DFT results

r2SCAN meta-GGA predicts that a Ga dangling bond with three N back-bonds plus an added O atom near the interface between Si3N4 and the polar faces of GaN (distance from interface 1 0.6 Å, within GaN, (0001) Ga-face in contact with Si3N4) (remark: one site in one model; shallow levels aren't counted; a lower structure may be missing; the passivant also bonds to other atoms) has a charge state with the lowest formation energy at every Fermi level in the GaN gap of -1 e.